| Crystal | Symmetry | Case | Theory | Remark | Net moment [μB/atom] |
|---|---|---|---|---|---|
| orthorhombic NiSeO3 (nickel selenite) | Pnma, No. 62 | (100) face, 8.8-Å-thick slab | HISS | not the ground state | 0.4 |
| tetragonal Co3Pt (100) surface | I4/mmm, No. 139 | 3.6-Å-thick slab | hybrid DFT (HSE06) | doubtful: the cells may be in different spin or electronic states, so their differences needn't come from the stated change | 1.6 |
| CoPd | - | slab model of the (0001) surface, t_film ≈ 8 Å, surface ∥ parent {111}_cubic, outermost Pd → Pt | DFT (LDA) | - | 1.0 |
| orthorhombic TaMnNi5Rh | Pmmm, No. 47 | - | r2SCAN+rVV10 | - | 0.7 |